{"compound": "3C-SiC", "system": "C_Si-O_C pair, 3C polytype, charge +1, spin 1/2, about C3v symmetry, nucleus: C with 1 C at 1.56 Å and 3 Si at 1.92 to 1.94 Å, 1.56 Å from the atom with the most spin, mean of 3 alike", "method": "PBEsol on HSE06 geometries", "isotropic ¹³C hyperfine coupling a [MHz]": -4.78, "axial ¹³C hyperfine coupling b (A∥ = a + 2b) [MHz]": 1.50, "net spin on the atom (in its Voronoi cell) [electrons]": 0.020}
{"compound": "diamond (C)", "system": "B_C-Si_C pair, charge 0, spin 1/2, about C3v symmetry, nucleus: C with 4 C at 1.53 to 1.55 Å, 2.31 Å from the atom with the most spin, mean of 3 alike", "method": "HSE06 hybrid DFT", "isotropic ¹³C hyperfine coupling a [MHz]": 24.5, "axial ¹³C hyperfine coupling b (A∥ = a + 2b) [MHz]": 5.92, "net spin on the atom (in its Voronoi cell) [electrons]": 0.043, "net s spin on the atom (in its PAW sphere) [electrons]": 0.004, "net p spin on the atom (in its PAW sphere) [electrons]": 0.028}